Calculated properties

LiLa2CuO2Te2 (space group P-4m2) by r2SCAN meta-GGA → NN La–O separation 2.41 angstrom, NN Cu–Te separation 2.67 angstrom, NN Li–Te separation 2.67 angstrom
Y2O2(CN2) (space group P63/mmc) by r2SCAN meta-GGA → conduction-band density-of-states effective mass 0.85 m_e, N$_c$ at 300 K 2e+19 cm⁻³, energy of the next conduction band above the lowest one 0.00 eV, hole effective mass m$_p$* 2.8 m_e, hole density-of-states effective mass 7.0 m_e, effective valence band density of states (300 K) 4.6e+20 cm⁻³
monoclinic Bi$_2$MgCoO$_6$ (space group P2$_1$/c) by r²SCAN+U → average partial charge on bismuth by Bader partitioning 2.03 e, average partial charge on magnesium by Bader partitioning 1.76 e, average partial charge on cobalt by Bader partitioning 1.55 e, average partial charge on oxygen by Bader partitioning -1.23 e
hexagonal W$_2$Rh$_3$Ir$_3$ (space group P$\bar{6}$m2) by r2SCAN meta-GGA → resistivity–mean free path product along the worst axis 12.4 ×10⁻¹⁶ Ω m²
cubic NiPdPtIn (space group F$\bar{4}$3m) by r2SCAN meta-GGA → interband imaginary permittivity ε″ at 3 eV 11, interband imaginary permittivity ε″ at 5 eV 7.5
Sc8As3Se4S (space group R-3m) by r2SCAN meta-GGA → S quadrupolar coupling constant C$_Q$ (absolute value) 0.670 MHz, highest nuclear quadrupole resonance frequency of sulfur 0.335 MHz
orthorhombic Ca$_2$Al$_3$O$_5$(OH)$_3$ (space group Cmce) by r2SCAN meta-GGA → calculated bandgap 5.27 eV
TlAg2MnS4 (space group I-42m) by r2SCAN meta-GGA → density of states at the Fermi level with spin-orbit coupling 0.26 per eV per atom
NiPd14Sb (space group Amm2) by r2SCAN meta-GGA → Ni-3d N(E$_F$) per eV per Ni atom 0.95, Pd-4d N(E$_F$) per eV per Pd atom 1.07, Sb-5s N(E$_F$) per eV per Sb atom 0.090, Sb-5p N(E$_F$) per eV per Sb atom 0.24
rhombohedral Ca$_2$Ni$_3$Ge (space group R$\bar{3}$m) by r2SCAN meta-GGA → perceptual lightness L* 79, CIELAB a* (+ red, − green) 2, CIELAB b* (+ yellow, − blue) 12, C* 12
RbFeS2 (space group C2/c) by r²SCAN+rVV10 → electron effective mass m* 4.70 m_e
tetragonal TiVC (space group I$\bar{4}$2d) by r2SCAN meta-GGA → reflectance at a wavelength of 450 nm 48 %, reflectance at a wavelength of 550 nm 51 %, reflectance at a wavelength of 633 nm 52 %, reflectance at a wavelength of 650 nm 53 %